{"formula": "Be", "sg": "P63/mmc", "xc": "DFT-PBEsol", "c-axis resistivity–mean free path product [10⁻¹⁶ Ω m²]": 24.15}